With GGA-PBE, we obtain for the Ti-W-Al compound Ti3W9Al4 in C2, No. 5 (biaxially strained by -0.8% in the (001) plane) an a-axis lattice constant of 7.027 Å, a unit-cell parameter b of 7.047 Å, a cell length c of 10.03 Å, a volumetric mass density of 12.74 g/cm³, an avg. NN distance rNN of 2.555 Å and a min. Ti–1NN distance of 2.476 Å.
With GGA-PBE, we obtain for Ge3N8Si3 in Pm, No. 6 (biaxially strained by -2.4% in the (001) plane) an a-axis lattice constant of 7.679 Å, a unit-cell parameter b of 2.941 Å, a cell length c of 7.952 Å, a volumetric mass density of 4.364 g/cm³, an avg. NN distance rNN of 1.758 Å and a min. Si–1NN distance of 1.717 Å.
With GGA-PBEsol, we obtain for the Li-Hf-Zr compound LiHfZr2 in Pmm2, No. 25 (at a pressure of 6 GPa) an a-axis lattice constant of 2.965 Å, a unit-cell parameter b of 4.918 Å, a cell length c of 5.324 Å, a volumetric mass density of 7.870 g/cm³, an avg. NN distance rNN of 2.965 Å and a min. Hf–1NN distance of 2.965 Å.
Calculations on Cd4SSe3 in Cm, No. 8 (+3% [010] uniaxial strain) with GGA-PBEsol yield an a-axis lattice constant of 15.55 Å, a unit-cell parameter b of 4.379 Å, a cell length c of 7.249 Å, a volumetric mass density of 5.461 g/cm³, an avg. NN distance rNN of 2.581 Å and a min. Cd–1NN distance of 2.535 Å.